Computed values

compound & symmetry & theory & remark & magnetic moment [Bohr magnetons per atom] \\
\hline
orthorhombic calcium lead copper fluoride Ca$_8$PbCu$_7$F$_{32}$ & Cmmm, No. 65 & HSE06 & the magnetic order is undecided & 0.02 \\
triclinic Ta$_7$Te$_4$Se$_9$ & P1, No. 1 & r2SCAN+rVV10 & the magnetic order is undecided & 0.00 \\
tetragonal Ba$_4$Hf$_2$C$_2$O$_7$ & P4/mmm, No. 123 & r2SCAN & - & 0.00 \\
orthorhombic Mg-Co compound MgCo$_3$ & Cmcm, No. 63 & r2SCAN & the magnetic order is undecided & 0.00 \\